Q: What does PBE0-D3(BJ) give for the gas-phase reaction Mg(Me-amd)2 + H2O → Mg(OH)(Me-amd) + HMe-amd (Me-amd: N,N'-dimethylacetamidinato) (remark: not checked against measurements)?
A: The reaction entropy at 298 K and 1 bar is 58 J/(mol K).

Q: What does ωB97X-D3(BJ) give for the gas-phase reaction HfCp2Cl2 + SiH(OSiH3)3 → HfHCpCl2 + Si(OSiH3)3(cyclo[CHCHCHCHCH]) (second reactant: a molecular model of a hydride; surface modeled: silica)?
A: The reaction entropy at 298 K and 1 bar is 20.5 J/(mol K) and the zero-point contribution to the reaction enthalpy is -9.1 kJ/mol.